First-principles data

Compound & Symmetry & Method & Electron effective mass [m₀] \\
\hline
Li2CuP & F-43m & r2SCAN meta-GGA & 0.58 \\